At the transition-state theory on ωB97M-V//r²SCAN+rVV10 level, bis(cyclopentadienyl)dimethylhafnium adsorbed on a full inhibitor layer of acetic acid (bound by AcOH + NH2* → C2H3O2* + NH3; 4.3 per nm²), less one molecule per cell, on a-Si3N4 with 4.3 NH2/nm² and 4.3 NH/nm² (in-plane cell area 1.16 nm²) (remark: not checked against measurements; one patch of a glass that a learned potential made; the slab has a lower form; with estimated vibrations) shows an activation energy for molecular desorption from the Arrhenius equation at 250 °C of 0.94 eV, a 150 °C rate constant for desorption as the intact molecule, as log10(k/s⁻¹) of 6.5, a 250 °C rate constant for desorption as the intact molecule, as log10(k/s⁻¹) of 8.7 and a 350 °C rate constant for desorption as the intact molecule, as log10(k/s⁻¹) of 10.2.
At the transition-state theory on r²SCAN+rVV10 level, bis(ethylcyclopentadienyl)ruthenium adsorbed on a full inhibitor layer of 1,2,4-triazole (bound by triazole + OH* → C2H2N3* + H2O; 3.4 per nm²), less one molecule per cell, on amorphous SiO2 with 4.1×10¹⁴ OH/cm² (in-plane cell area 1.45 nm²) (remark: not checked against measurements; one patch of a glass that a learned potential made; the slab has a lower form; with estimated vibrations) shows an activation energy for molecular desorption from the Arrhenius equation at 250 °C of 0.78 eV, a log10 of the prefactor of molecular desorption in s⁻¹ at 250 °C of 18.2, a 150 °C rate constant for desorption as the intact molecule, as log10(k/s⁻¹) of 8.9, a 250 °C rate constant for desorption as the intact molecule, as log10(k/s⁻¹) of 10.7 and a 350 °C rate constant for desorption as the intact molecule, as log10(k/s⁻¹) of 11.9.